{"compound": "zinc-blende mercury(II) selenide", "system": "Be(Hg) defect, 1 in 16", "method": "PBE0", "theoretical widest gap near the Fermi level [eV]": 0.620, "theoretical gap between filled and empty levels [eV]": 0.620, "measured": "undoped HgSe (F-43m): band gap 0.0 eV (zero-gap material)"}
{"compound": "Ba2SrCaTe4", "space_group": "P2/m", "system": "As substituting for Te (next to 3 Ba, 2 Ca and 1 Sr), 4.17% As", "method": "optPBE-vdW", "theoretical widest gap near the Fermi level [eV]": 1.284, "theoretical gap between filled and empty levels [eV]": 0.058}
{"compound": "rhombohedral Sc₃In₃AlN₇", "space_group": "R3m, No. 160", "method": "LDA", "theoretical widest gap near the Fermi level [eV]": 1.011, "theoretical gap between filled and empty levels [eV]": 1.011}
{"compound": "triclinic CrGe₂F₆", "space_group": "P-1, No. 2", "method": "DD-r²SCANH", "theoretical widest gap near the Fermi level [eV]": 4.889, "theoretical gap between filled and empty levels [eV]": 4.889, "largest spin moment on one atom [μB]": 3.386}